Computed values

| Compound | Space group | Case | Functional | Remark | Calculated bandgap [eV] | experiment |
|---|---|---|---|---|---|---|
| Pd$_{5}$CuGa$_{6}$ | Cmmm, no. 65 | - | HSE06 hybrid DFT | - | 0.00 | - |
| Al2K2SeSTe2 | C2 | - | r²SCAN+D3(BJ) | - | 3.21 | - |
| Ta3Nb4Mo | Im-3m | - | r2SCAN meta-GGA | - | 0.00 | - |
| (010)-oriented NbW$_{2}$ surface | Cmmm, no. 65 | 13.5 Å thick film | r2SCAN meta-GGA | - | 0.00 | - |
| (010)-oriented La$_{2}$RuFeSi$_{4}$ surface | Amm2, no. 38 | 8.4 Å thick film | GGA-PBEsol | - | 0.00 | - |
| (101)-oriented Lu$_{2}$MoO$_{6}$ surface | I$\bar{4}$2m, no. 121 | 15.4 Å thick film | HISS | - | 5.29 | - |
| InSeO3F | #2 | (001) slab, 13.1-Å-thick slab | HSE06 hybrid DFT | - | 4.58 | - |
| (100)-oriented FeCuO surface | P4/nmm, no. 129 | 11.3 Å thick film | GGA-PBEsol | not the ground state | 0.00 | - |
| (100)-oriented Be$_{2}$SnGeP$_{4}$ surface | I$\bar{4}$, no. 82 | 10.5 Å thick film | DFT-LDA | doubtful: the cells may differ in a second way, such as a distortion that only some of them made, so their differences needn't come from the stated change | 0.81 | - |
| BeHg4Te5 | Cm | - | HSE06 hybrid DFT | - | 0.50 | - |
| (100)-oriented MgB$_{2}$S$_{4}$ surface | I4/m, no. 87 | 13.5 Å thick film | PBEsol+D3 | - | 2.23 | - |
| InAl5As6 | C2 | (100) surface, 18.3 Å film | HSEsol | - | 1.58 | - |
| zinc-blende CdSe | F-43m | - | WC | - | 0.41 | band gap 1.7 eV (sphalerite, 300 K, direct) |
| PdNi$_{4}$ | - | (110)-oriented film, ~9 Å thick ({100} of the parent cubic lattice), outermost Pd replaced by Au | HSE06 hybrid DFT | - | 0.00 | - |
| (010)-oriented In$_{2}$AlAs$_{2}$Sb surface | Cm, no. 8 | 10.8 Å thick film | HSE12 | - | 1.59 | - |
| Cs$_{2}$Ga$_{2}$As$_{2}$O | - | (110)-oriented film, ~8 Å thick, indexed on the ordered crystal's axes, outermost Cs replaced by K | HSE06 hybrid DFT | - | 1.87 | - |
| CaMgGe | Pnma, no. 62 | - | evGW0@r²SCAN | - | 0.33 | - |
| (0001)-oriented Ti$_{2}$VMo$_{2}$ surface | R$\bar{3}$m, no. 166 | 9.0 Å thick film | HSE06 hybrid DFT | - | 0.00 | - |
| (11$\bar{2}$0)-oriented RuCoNi$_{2}$ surface | R$\bar{3}$m, no. 166 | 6.3 Å thick film | HSE06 hybrid DFT | - | 0.00 | - |
| (11$\bar{2}$0)-oriented InAl$_{3}$P$_{3}$Sb surface | R3m, no. 160 | 6.1 Å thick film | HSE06 hybrid DFT | - | 0.76 | - |
| (11$\bar{2}$0)-oriented Zn$_{2}$InSb$_{2}$ surface | P$\bar{3}$m1, no. 164 | 4.3 Å thick film | GGA-PBEsol | - | 0.00 | - |
| HfSe$_{2}$I$_{2}$ | P$\bar{1}$, no. 2 | - | DSH | - | 2.46 | - |
| (100)-oriented ordered Hg$_{0.75}$Zn$_{0.25}$Se surface | I$\bar{4}$2m, no. 121 | 15.0 Å thick film | GGA-PBEsol | - | 0.39 | - |
| (110)-oriented LaYAgZn surface | F$\bar{4}$3m, no. 216 | 7.7 Å thick film | HSE06 hybrid DFT | - | 0.00 | - |
| CdZnTe2 | Pmc21 | (110) surface, 11.5 Å film | HSE06 hybrid DFT | - | 2.22 | - |
| (101)-oriented LaAgF$_{4}$ surface | P4/mmm, no. 123 | 13.2 Å thick film | GGA-PBEsol | - | 2.71 | - |
| Sc2HfPd3Ge3 | Amm2 | (010) surface, 17.4 Å film | HSEsol | - | 0.00 | - |
| Ni$_{3}$PdCu$_{2}$Sn$_{2}$ | Pn$\bar{3}$m, no. 224 | - | r2SCAN meta-GGA | - | 0.00 | - |
| Sc6IrAg5 | Cmmm | (010) surface, 14.3 Å film | r2SCAN meta-GGA | - | 0.00 | - |
| Pt8Sn | I4/mmm | (001) surface, 5.9 Å film | HSE06 hybrid DFT | - | 0.00 | - |
| Ba2YInAg2S2Se4 | C2/m | - | rSCAN | - | 0.93 | - |
| (10$\bar{1}$0)-oriented Hf$_{6}$AgSb$_{2}$ surface | P$\bar{6}$2m, no. 189 | 6.7 Å thick film | r2SCAN meta-GGA | - | 0.00 | - |